Calculated properties

[PET-OMAD-S (machine-learned potential)] AuAl (space group No. 11), uniaxial strain ∥ [001]: +1% (remark: doubtful: it relaxed to a cell whose proportions differ from the given one's by over 8%): energy relative to the unstrained cell = 0.213 meV/atom, uniaxial stress, positive in tension = 0.383 GPa
[PET-OMAD-S (machine-learned potential)] KCNS (space group No. 57), uniaxial strain ∥ [100]: +2%: energy relative to the unstrained cell = 0.461 meV/atom, uniaxial stress, positive in tension = 0.356 GPa
[PET-OMat-S (machine-learned potential)] Nb2TiN3 (space group No. 71), +1.5% equibiaxial strain in (100): energy relative to the unstrained cell = 7.273 meV/atom, mean in-plane stress, positive in tension = 7.012 GPa
[PET-OMat-S (machine-learned potential)] Ca4PtAg (space group C2/c), +0.8% biaxial strain in the (001) plane: energy relative to the unstrained cell = 0.631 meV/atom, mean in-plane stress, positive in tension = 0.414 GPa
[PET-MAD-S 1.6 (machine-learned potential)] Mg6Pd8SbAs (space group No. 10), +1% (001) biaxial strain, out-of-plane dimension fixed: energy relative to the unstrained cell = 2.197 meV/atom, mean in-plane stress, positive in tension = 2.145 GPa
[DFT-r2SCAN] RbSc5Te8 (space group No. 12), uniaxial strain ∥ [100]: -1%: energy relative to the unstrained cell = 0.507 meV/atom, uniaxial stress, positive in tension = -0.468 GPa
[r²SCAN+rVV10] Y7Ni2TeSe (space group No. 44), uniaxial strain ∥ [001]: +1%: energy relative to the unstrained cell = 0.589 meV/atom, uniaxial stress, positive in tension = 0.687 GPa
[DFT-PBEsol] SnGe3Si6 (space group Imm2), +0.75% shear strain between [001] and [010]: energy relative to the unstrained cell = 0.236 meV/atom, shear stress = 0.456 GPa
[DFT-r2SCAN] corundum-type Mg4Ta2O9, -1.5% equibiaxial strain in (0001): energy relative to the unstrained cell = 6.013 meV/atom, mean in-plane stress, positive in tension = -5.861 GPa
[DFT-PBEsol] rocksalt YN (space group No. 225), uniaxial strain ∥ [001]: -0.75%: energy relative to the unstrained cell = 0.859 meV/atom, uniaxial stress, positive in tension = -2.464 GPa
[DFT-PBEsol] ZnGeO3 ilmenite, under +4.5% shear between [1-100] and [0001]: energy relative to the unstrained cell = 1.837 meV/atom, shear stress = 1.300 GPa
[DFT-PBEsol] In2Ga2P3Sb (space group No. 8), -3% equibiaxial strain in (010): energy relative to the unstrained cell = 17.68 meV/atom, mean in-plane stress, positive in tension = -3.768 GPa
[MEAM (force field)] L12 VPd3, -1% equibiaxial strain in (001): energy relative to the unstrained cell = 1.763 meV/atom, mean in-plane stress, positive in tension = -2.001 GPa
[EAM (force field)] Zr3Co2Cu (space group No. 123), +1% (001) biaxial strain, out-of-plane dimension fixed: energy relative to the unstrained cell = 2.686 meV/atom, mean in-plane stress, positive in tension = 2.480 GPa
[SevenNet-0 (machine-learned potential)] Mg6SnAl (space group No. 123), +1.5% (100) biaxial strain, out-of-plane dimension fixed: energy relative to the unstrained cell = 2.684 meV/atom, mean in-plane stress, positive in tension = 1.258 GPa
[PET-OMat-S (machine-learned potential)] rocksalt GaTe, uniaxial strain ∥ [110]: +1%: energy relative to the unstrained cell = 0.216 meV/atom, uniaxial stress, positive in tension = 0.287 GPa
[SevenNet-l3i5 (machine-learned potential)] LaFe4Al8 (space group No. 139), -2.25% (001) biaxial strain, out-of-plane dimension fixed: energy relative to the unstrained cell = 13.83 meV/atom, mean in-plane stress, positive in tension = -6.772 GPa
[PET-OMat-S (machine-learned potential)] FeIn2S4 (space group No. 82), -0.5% equibiaxial strain in (110): energy relative to the unstrained cell = 0.237 meV/atom, mean in-plane stress, positive in tension = -0.338 GPa
[r²SCAN+D3(BJ)] Sb8S9 (space group No. 166), uniaxial strain ∥ [1-100]: -0.8%: energy relative to the unstrained cell = 0.254 meV/atom, uniaxial stress, positive in tension = -0.497 GPa
[PET-OMat-S (machine-learned potential)] NiAgGa4 (space group P4/mmm), -3% uniaxial strain along [001]: energy relative to the unstrained cell = 2.273 meV/atom, uniaxial stress, positive in tension = -1.398 GPa
[PET-MAD-S 1.6 (machine-learned potential)] Sc6AsN5 (space group No. 157), -0.5% equibiaxial strain in (0001): energy relative to the unstrained cell = 0.294 meV/atom, mean in-plane stress, positive in tension = -0.584 GPa
[PET-MAD-S 1.6 (machine-learned potential)] C40 TiSi2, -1% equibiaxial strain in (10-10): energy relative to the unstrained cell = 3.054 meV/atom, mean in-plane stress, positive in tension = -3.604 GPa
[SevenNet-l3i5 (machine-learned potential)] BaLaPd2P2 (space group No. 164), -1.2% equibiaxial strain in (0001): energy relative to the unstrained cell = 2.979 meV/atom, mean in-plane stress, positive in tension = -1.771 GPa
[DFT-r2SCAN] KNaCu2TeSe (space group No. 164), under +3.6% shear between [11-20] and [1-100]: energy relative to the unstrained cell = 3.188 meV/atom, shear stress = 1.185 GPa